Computed values

1. Rh(CF3C(O)CC(CF3)O) adsorbed on Rh(211): rev-vdW-DF2 shortest bond from adsorbate Rh to surface Rh 2.53 Å, shortest bond from adsorbate O to surface Rh 2.06 Å, shortest bond from adsorbate C to surface Rh 2.05 Å, longest O-C bond length within the adsorbate 1.31 Å, longest C-C bond length within the adsorbate 1.54 Å, Rh-O bond length within the adsorbate 2.08 Å